## PbSrNa$_2$Cl$_6$ (R3)
PET-OMat-S (machine-learned potential) results
remark: without LO-TO splitting
highest zone-center phonon frequency: 214 cm⁻¹

## Co$_{10}$SiGe (Imm2)
HISS results
remark: doubtful: the cell isn't fully relaxed
volume: 12.4 Å³ per atom

## Cs2K2ZnP2 (R-3m), +1.5% biaxial strain in the (11-20) plane
PET-MAD-S 1.6 (machine-learned potential) results
volume: 39.2 Å³ per atom

## Pb$_2$GeTe$_2$F$_2$ (P-4m2), lattice parameters set to Ba$_2$GeTe$_2$F$_2$ values
r2SCAN results
remark: without LO-TO splitting
highest zone-center phonon frequency: 199 cm⁻¹

## RbK4AuSb2 (R-3m)
r2SCAN results
mean electron effective mass: 0.23 electron masses

## Mg3BeTe4 (P-43m)
LDA results
static dielectric constant: 8.3

## GaGeO$_3$ (P-31m)
PBEsol results
bulk modulus: 129 GPa

## TiAl3-type Pd3In (I4/mmm)
RPA@r2SCAN results
formation energy: -0.52 eV per atom

## TaLi$_3$Se$_2$Te$_2$ (Cmm2)
MACE-MPA-0 (machine-learned potential) results
formation energy: -0.89 eV per atom

## Mn4SSeTe2 (R3m), in the Zn4SSeTe2 lattice
PBEsol+DMFT results
computed band gap: 0.27 eV

## Ag2CdSiS2Se2 (Fmm2)
PET-OMAD-S (machine-learned potential) results
formation energy: -0.38 eV per atom

## HgSbP (R3m)
RPA@r2SCAN results
remark: doubtful: it includes the strain energy of another functional's geometry
formation energy: 0.16 eV per atom